Q: What does WC give for the (001) surface of InHg$_{2}$CsSe$_{4}$ (space group I222, No. 23) (d$_{slab}$ = 13.8 Å)?
A: The calculated lowest direct bandgap is 1.761 eV.

Q: What does HISS+SOC give for the (0001) surface of InCa$_{3}$N$_{3}$ (space group P6$_{3}$/m, No. 176) (d$_{slab}$ = 12.5 Å)?
A: The calculated lowest direct bandgap is 2.304 eV.